First-principles data

Crystal; Symmetry; Case; Functional; Remark; Result
B6 Sc2 W1; #191; -; DFT-r2SCAN; -; formation energy -0.82 eV/atom
Ge16 In4 Li12 Mg1 Zn12; #217; -; DFT-r2SCAN; -; "contrast of the reflectance between polarisations at 633 nm 0 points; redness a* less yellowness b* 2.0"
Cu9 Ge4 Li15 O36 Ti8; #2; -; r2SCAN+U; -; formation energy -2.30 eV/atom
Al1 B4 Mg1; #191; -; DFT-r2SCAN; -; magnetic moment 0.00 μB/atom
F5 K1 Ni1; #33; no spin; DFT-r2SCAN; -; formation energy -2.18 eV/atom
Ir1 Os4 Re2; #194; -; DFT-r2SCAN; -; formation energy -0.10 eV/atom
Cs1 Ga1 Sb4 (0 0 1); #62; -; DFT-r2SCAN; -; surface energy 0.41 J/m2
In2Ga3O7; R-3m; (0001) surface; DFT-r2SCAN; -; work function 3.23 eV
As5 Be1 Cu1 Si3 (3 -1 0); #1; -; DFT-r2SCAN; may be polar; surface energy 0.85 J/m2
αII-VO(PO4); -; (0 0 1)-oriented surface; r2SCAN+rVV10; -; ionization potential 8.87 eV
Ge7 Li17 Mg5 Pd7 Te4; #160; -; r2SCAN+rVV10; -; "density 4.99 g/cm³; energy above competing phases 22 meV/atom; cohesive energy 3.36 eV/atom; states at Fermi level 0.21 per eV per atom"
Cd4 S1 Se3 (2 3 0); #31; -; DFT-r2SCAN; -; surface energy 0.35 J/m2